DFT results

When Al4CoCe in Pmma, no. 51 is calculated with PBEsol, harmonic, the lowest zone-centre optic phonon wavenumber calculated with PBEsol (negative when imaginary) is 99 1/cm, the PBEsol maximum zone-center phonon frequency without the nonanalytic term is 434 1/cm, the lowest phonon frequency at cell-doubling q-points (PBEsol, negative if imaginary) is 66 1/cm, the most negative phonon frequency (PBEsol, 0 if no imaginary modes) is 0 1/cm, the upper edge of the PBEsol phonon spectrum is 445 1/cm and the mean vibrational frequency calculated with the PBEsol functional is 226 1/cm.